SrFe2O4 in P21
functional: r²SCAN
bulk modulus: 63 GPa

Al2MoO6 in P4_2/mnm
functional: r²SCAN
bulk modulus: 234 GPa

LiCaMgAlS4 in Pc
functional: PBEsol
bulk modulus: 36 GPa

LaPaO4 in R-3m
functional: r²SCAN
bulk modulus: 188 GPa

KPbO3 in Pm-3m
functional: r²SCAN+rVV10
bulk modulus: 92 GPa

LiFe2CrV2O8 in C222_1
functional: r²SCAN+U
bulk modulus: 180 GPa

Li3W2O7 in Cmc21
functional: r²SCAN+rVV10
bulk modulus: 99 GPa

CrTiNbO6 in P-42_1m
functional: r²SCAN
bulk modulus: 221 GPa

Li4Au2InSn in P4/mmm
functional: r²SCAN
bulk modulus: 52 GPa

Ra4Pt5Cd in C2/m
functional: PBEsol
bulk modulus: 67 GPa

Cu2MgTiO4 in C2/m
functional: r²SCAN+U
bulk modulus: 144 GPa

Mg3Zr4N7 in I4/mmm
functional: r²SCAN+rVV10
bulk modulus: 224 GPa

LiBeSiAsSe2 in C222_1
functional: r²SCAN
bulk modulus: 54 GPa

Re3Ni in Pm-3m
functional: r²SCAN
bulk modulus: 356 GPa

Hf4ZrAl3C7 in P6_3/mmc
functional: r²SCAN
bulk modulus: 218 GPa

BaCaHgSb2 in Cmc2_1
functional: r²SCAN+rVV10
bulk modulus: 37 GPa

PbPo in P6_3/mmc
functional: r²SCAN+rVV10
bulk modulus: 41 GPa

KNa5AlAs3 in P-1
functional: r²SCAN
bulk modulus: 25 GPa

CaHgSi in F-43m
functional: r²SCAN
bulk modulus: 56 GPa

Mg3WO2(OH)2S2 in P3m1
functional: r²SCAN+rVV10
bulk modulus: 62 GPa

Sn2Sb in P-3m1
functional: r²SCAN+rVV10
bulk modulus: 55 GPa

Be4SiP4 in P-43m
functional: r²SCAN
bulk modulus: 104 GPa

Er2SiO4Se in Pbcm
functional: r²SCAN
bulk modulus: 125 GPa

HfTiTaNbCN3 in Pmmm
functional: r²SCAN
bulk modulus: 306 GPa

RbCrVO3F3 in Cc
functional: r²SCAN+U
bulk modulus: 74 GPa

Zr3NbN4 in Pm-3m
functional: r²SCAN
bulk modulus: 276 GPa

La2Zn3Ga5 in P-4m2
functional: PBEsol
bulk modulus: 82 GPa

alpha-Cu2V2O7
functional: r²SCAN+U
bulk modulus: 80 GPa
lab value: Cu2V2O7 (phase not stated): bulk modulus = 64 GPa

Al3Ge2Sb2 in R3
functional: r²SCAN
bulk modulus: 58 GPa

Cs3NaRe2N6 in Cc
functional: r²SCAN
bulk modulus: 23 GPa

Ca3SnTe4 in P4/mmm
functional: r²SCAN+rVV10
bulk modulus: 43 GPa

Bi2O2ICl2 in P-1
functional: r²SCAN+rVV10
bulk modulus: 28 GPa